Calculated properties

Crystal; Space group; System; experiment; Functional; Remark; Result
Hf3 N7 Ti2 Zr2 (0 0 1) surface; #12; 13.9 Å film; -; MACE-MPA-0 (machine-learned potential); -; γ_surf 2.10 J/m²
Ag1 Cl6 Na2 Pb1; #146; magnesium dopant on a sodium site (site 1 of 2), 1 in 8; -; MACE-MPA-0 (machine-learned potential); -; ΔE_sub -2.03 eV
Cd3 S5 Se3 Zn5; #6; -; -; r2SCAN; -; "cell parameter a 6.934 Å; b-axis length 3.994 Å; c-axis length 13.39 Å"
Ca2 Pt3 Rh1 Sn4; #115; neutral calcium vacancy, 30-atom cell; -; r2SCAN; -; DOS near E_F (about ±0.4 eV) 0.446 states/eV per atom
Bi1 Ga1 Ge3 Te6; #8; neutral germanium vacancy (site 2 of 3), 33-atom cell; -; r²SCAN+rVV10; -; DOS near E_F (about ±0.4 eV) 0.317 states/eV per atom
Ba2 Sr7; #162; neutral hydrogen interstitial, 27-atom cell; -; HISS; doubtful: the cells may be in different spin or electronic states, so their differences needn't come from the stated change; "total magnetic moment per cell 1 Bohr magnetons; largest single-site spin moment (m_max) 0.115 Bohr magnetons"
ordered In0.5Al0.5N (0 1 0) surface; #33; 6.6 Å film; In0.5Al0.5N (alloy, wurtzite, P63mc): optical gap = 2.56 eV (film, sputtered on sapphire, degenerate n-type 10^20-10^21 cm-3, Burstein-Moss shifted); HSEsol; -; calculated E_g^dir 2.403 eV
Au1 Ca2 Pd1 (0 1 0) surface; #11; 8.9 Å film; -; PBEsol; -; DOS near E_F (about ±0.2 eV) 0.491 states/eV per atom
ordered GaP0.75As0.25; #121; -; GaP0.75As0.25 (alloy, F-43m): band gap = 2.12 eV (300 K, indirect, single-crystal epitaxial film, optical measurement); HSE06; -; "calculated largest E_g near the Fermi energy 2.057 eV; calculated E_gap (HOMO-LUMO) 2.057 eV"
As1 Sb1 Sn1 Sr2; #2; neutral antimony vacancy, 30-atom cell, from the pure elements; -; r²SCAN+SOC; doubtful: it includes the strain energy of another functional's geometry; energy of formation 1.66 eV
Hf3 Mo2 N6 Nb1; #146; -; -; HSE12s; -; DOS near E_F (about ±0.4 eV) 0.222 states/eV per atom
ordered Cu3In0.5Ga0.5; #187; neutral copper vacancy (site 1 of 2), 24-atom cell, from the pure elements; -; HSE06; doubtful: it includes the strain energy of another functional's geometry; energy of formation 0.71 eV